Simulation summary

gaseous BHMe2, name: dimethylborane by G0W0@ωB97X-D3(BJ)//ωB97X-D3(BJ) (remark: not checked against measurements) -> BE of occupied level 7 (levels counted from the highest, degeneracies grouped) 22.3 eV, BE of occupied level 8 (levels counted from the highest, degeneracies grouped) 23.2 eV
Al3Hf [No. 139], freestanding [110]-oriented nanowire, 0.79 nm in diameter,, D0₂₂ phase, 16 atoms per 1D unit cell, Al12Hf4 by r²SCAN (remark: not checked against measurements; magnetic here, unlike the bulk, perhaps spuriously) -> E − E_bulk per atom at 0 K 0.977 eV per atom, excess energy normalized by the nominal surface area at 0 K 1.82 J m-2
single Al adatom on bare rutile TiO2(110) by r2SCAN+rVV10 (remark: may depend on the cell and k-mesh; depends on the slab's thickness) -> d_min(adatom–O) at the saddle point of the lowest-energy hopping path 1.74 Å, height above the topmost atom of the clean surface at the saddle point of the lowest-barrier hop 1.80 Å, Bader charge at the transition state of the lowest-barrier hop 0.93 e, adatom spin moment magnitude (Hirshfeld) at the lowest-barrier hopping saddle point 0.00 μ_B
single Nb adatom at an A step (with a square microfacet) of Re(0001) by RPBE -> step attachment energy at the ascending step edge, relative to the terrace (negative if bound to the step) -0.997 eV
fluorinated monoclinic HfO2(001), with 7.6 bridging F per nm², F atom (in F3Si; bonded to Si; one of 2 alike) of reacted SiF4 (split into F3Si (on Hf and O) and F (on Hf)), coverage 0.95 per nm² by PBEsol ΔSCF on r2SCAN+rVV10 geometries (remark: not checked against measurements; one of several forms of this termination; the surface is metastable, as it has a lower form; other products may be lower) -> F 1s XPS chemical shift referenced to the F atom bonded to Si in the free SiF4 molecule -1.35 eV
SiC [No. 186], C recoil, 4H polytype, PKA on one of the inequivalent sites with 4 Si nearest neighbors, 192-atom supercell at 0 K, recoil away from a bonded neighbor about 3° off that bond axis, 68° from the closest bond direction, 112° from the c axis, impact parameter 1.6 Å with the Si atom 3.2 Å ahead, single trajectory at a PKA energy of 22.6 eV by r2SCAN molecular dynamics -> distance between the recoiling atom and its original site 24.41 fs into the recoil 3.08 Å, distance between the recoiling atom and its original site 36 fs into the recoil 3.96 Å, distance between the recoiling atom and its original site 54.6 fs into the recoil 4.45 Å, distance between the recoiling atom and its original site 80.75 fs into the recoil 4.91 Å, distance between the recoiling atom and its original site 122.53 fs into the recoil 4.74 Å, distance between the recoiling atom and its original site 180.21 fs into the recoil 5.86 Å
Sn substituting for Si at the coincidence interface of Si-terminated CoSi2(111) with β-Si3N4(0001), one solute atom per 0.49 nm², matched at 4:1 surface cells, rotated by 0°, Si3N4 strained by -1.2% and -1.2% by PBEsol (remark: the same calculation in r2SCAN missed its lab check; an idealized interface, with no sites tried inside the Si3N4; depends on the coverage, as the cell is narrow; the fracture surfaces are metastable; includes a transfer of charge that parted faces wouldn't have) -> solute-induced change in the work of separation per solute atom in the Rice-Wang model, solute on the Si3N4 side after fracture (negative = embrittling) -0.64 eV
free-standing (101) slab of polar orthorhombic (Pca21) Hf0.5Zr0.5O2 with 8 cation layers, Ps along c, interleaved Hf and Zr atomic layers, double-sided H2O adsorption, 4 per side per 37 Å² cell by r2SCAN+rVV10 (remark: not checked against measurements; the bare film is only metastable; it may have no barrier to the lower form; some molecules are loosely bound and turn easily; sensitive to the arrangement of H; only metastable) -> ionisation energy change ΔIE from the bare film (bulk band-edge reference, two-face average) -1.13 eV